DFT results

r2SCAN predicts that the neutral sulfur vacancy (V_S) in ScPd5S [P4/mmm] (28-atom host supercell, chemical potentials taken from the elemental phases) has an E_f of 1.37 eV.
r2SCAN+D3(BJ)-ATM predicts that the neutral potassium vacancy (V_K) in KCuH2 [C2/m] (32-atom host supercell, chemical potentials taken from the elemental phases) has an E_f of 2.04 eV.
r2SCAN predicts that the neutral indium vacancy (V_In) (site 4 of 4) in In4Al4P3As5 [Cm] (32-atom host supercell, chemical potentials taken from the elemental phases) has an E_f of 4.09 eV.
WC predicts that a neutral Zn vacancy (next to 3 S and 1 Te) in Cd4Zn4S5Te3 [P3m1] (48-atom cell, from the pure elements) (remark: doubtful: it includes the strain energy of another functional's geometry) has an E_f of 2.67 eV.
PBEsol predicts that a neutral phosphorus interstitial (P_i) in Ga2Al4P3Sb3 [Pm] (48-atom host supercell, chemical potentials taken from the elemental phases) has an E_f of 1.96 eV.
HSE06+D3(BJ) predicts that a neutral sulfur antisite on the chlorine site (S_Cl) in AlSCl [P21/m] (48-atom host supercell, chemical potentials taken from the elemental phases) (remark: doubtful: it includes the strain energy of another functional's geometry) has an E_f of 2.72 eV.
PBEsol predicts that the neutral potassium vacancy (V_K) in Cs2K2HgAs2 [R-3m] (28-atom host supercell, chemical potentials taken from the elemental phases) (remark: doubtful) has an E_f of 1.58 eV.
r2SCAN gives a neutral Pt vacancy in Fe3Pt [Pm-3n] (32-atom cell, Fe-rich) an E_f of 3.02 eV.
r2SCAN gives a neutral Fe vacancy in TiFe2Ga [Fm-3m] (32-atom cell, from the pure elements) (remark: doubtful: the cell may not be fully relaxed) an E_f of -0.15 eV.
PBEsol predicts that the neutral copper vacancy (V_Cu) (next to 4 Al, 3 Cu and 4 Ir) in Ir2Cu3Al3 [P3m1] (32-atom host supercell, chemical potentials taken from the elemental phases) (remark: doubtful: a reported test of magnetic order or of stability may not show what is said of it) has an E_f of 0.28 eV.
vdW-DF-cx predicts that a neutral bismuth antisite on the tellurium site (Bi_Te) (next to 2 Bi and 1 Sb) in Bi5SbS4Te5 [P1] (30-atom host supercell, chemical potentials taken from the elemental phases) (remark: doubtful: it includes the strain energy of another functional's geometry) has an E_f of 0.60 eV.
r2SCAN predicts that the neutral selenium vacancy (V_Se) (site 1 of 2) in Sc6SiAs2Se3 [C2/m] (36-atom host supercell, chemical potentials taken from the elemental phases) has an E_f of 4.44 eV.
PET-OMAD-S (machine-learned potential) predicts that a neutral Mg vacancy (site 1 of 3) in SrMg5Y4 [P4/mmm] (40-atom cell, from the pure elements) has an E_f of 1.29 eV.
r2SCAN gives a neutral Si vacancy (site 5 of 7) in GeSi13 [C2] (56-atom cell, Ge-rich) (remark: doubtful: it includes the strain energy of another functional's geometry) an E_f of 4.07 eV.
SevenNet-0 (machine-learned potential) gives a neutral hydrogen interstitial defect (H_i) in Be2La2O5 [C2/c] (36-atom host supercell, chemical potentials taken from the elemental phases) an E_f of 0.70 eV.
PBEsol predicts that the neutral hafnium vacancy (Vac_Hf) in a sheet of HfVS2Se2 (36-atom host supercell, chemical potentials taken from the elemental phases) has an E_f of 5.83 eV.
PET-OMat-S (machine-learned potential) gives the neutral hafnium vacancy (V_Hf) (next to 12 Al, 1 Hf and 3 W) in Hf3WAl8 [Cm] (36-atom host supercell, chemical potentials taken from the elemental phases) an E_f of 2.46 eV.
vdW-DF3-opt1 gives a neutral chlorine antisite on the germanium site (Cl_Ge) in a sheet of Y2GeCl2 (45-atom host supercell, chemical potentials taken from the elemental phases) (remark: doubtful: it includes the strain energy of another functional's geometry) an E_f of -1.41 eV.
MACE-MPA-0 (machine-learned potential) gives a neutral titanium antisite on the zirconium site (Ti_Zr) (site 2 of 2) in ZrTiN2 [P-3m1] (48-atom host supercell, chemical potentials taken from the elemental phases) an E_f of 0.05 eV.
PBEsol gives a neutral Ru vacancy in RuRhTe4 [P21/c] (24-atom cell, from the pure elements) an E_f of 0.93 eV.
r2SCAN+rVV10 gives the neutral nickel vacancy (V_Ni) (14-fold site) in SrNi6P2 [P4/mmm] (36-atom host supercell, chemical potentials taken from the elemental phases) (remark: doubtful: it includes the strain energy of another functional's geometry) an E_f of 1.06 eV.
r2SCAN gives a neutral boron interstitial defect (B_i) in Mg5Pd4In4 [P-1] (26-atom host supercell, chemical potentials taken from the elemental phases) an E_f of 2.30 eV.
r2SCAN predicts that the neutral vanadium vacancy (Vac_V) in Nb4VSi3 [C2/c] (32-atom host supercell, chemical potentials taken from the elemental phases) has an E_f of 3.12 eV.
PBEsol gives the neutral selenium vacancy (V_Se) (site 6 of 7) in Ti2Pt2Se7Te [Pm] (24-atom host supercell, chemical potentials taken from the elemental phases) (remark: doubtful: it includes the strain energy of another functional's geometry) an E_f of 1.99 eV.
r2SCAN+SOC predicts that the neutral antimony vacancy (V_Sb) (site 2 of 2) in In3GaSb4 [C2] (24-atom host supercell, chemical potentials taken from the elemental phases) (remark: doubtful: it includes the strain energy of another functional's geometry) has an E_f of 0.62 eV.
rVV10 predicts that a neutral indium antisite on the magnesium site (In_Mg) in Mg2InGa [P4/mmm] (32-atom host supercell, chemical potentials taken from the elemental phases) has an E_f of 0.36 eV.
PBEsol predicts that a neutral Ga vacancy (site 1 of 3) in ZrCu6Ga6 [C2/m] (26-atom cell, from the pure elements) has an E_f of 1.91 eV.
PET-MAD-S 1.6+D3(BJ) (machine-learned potential) gives a neutral tin antisite on the hafnium site (Sn_Hf) (next to 3 S and 3 Se) in Hf2SnS4Se2 [P3m1] (36-atom host supercell, chemical potentials taken from the elemental phases) an E_f of 3.89 eV.
r2SCAN gives a neutral H vacancy (site 2 of 2) in NaAcFeH6 [P3m1] (27-atom cell, from the pure elements) an E_f of 1.44 eV.
MACE-MPA-0 (machine-learned potential) predicts that the neutral selenium vacancy (V_Se) (site 3 of 3) in La6PtSe5 [C2/m] (36-atom host supercell, chemical potentials taken from the elemental phases) has an E_f of 4.41 eV.
PBEsol gives a neutral Cu vacancy in LuScCu2O2Se2 [P4mm] (32-atom cell, from the pure elements) an E_f of 0.00 eV.
HSE06+D3(BJ) predicts that the neutral selenium vacancy (V_Se) (site 4 of 5) in ZrSn4Se10 [P-3m1] (45-atom host supercell, chemical potentials taken from the elemental phases) (remark: doubtful: it includes the strain energy of another functional's geometry) has an E_f of 1.64 eV.